DFT results

In the lab, InP (F-43m) shows a defect level below the conduction band of 7 meV (for S, donor). When S on P's site in wurtzite InP (P63mc) is calculated with r²SCAN+rVV10 with HSE06 band edges, the (0/+) level relative to the valence band maximum is 1.47 eV and the (0/+) level's depth below the conduction band minimum is 0.01 eV.